TASK run on near-interface oxygen vacancy in a-SiO2/a-InGaZnO4, distance to interface 1 = 3.2 Å, in a-SiO2, Si coordination number 2 (remark: one site in one model; one charge is only metastable; includes a wider rearrangement of the stack; not converged with the cell's size; the same calculation in HSE06 missed its lab check) finished: trap energy ET − EV for the +2/+1 transition, with respect to the a-InGaZnO4 valence band = 3.16 eV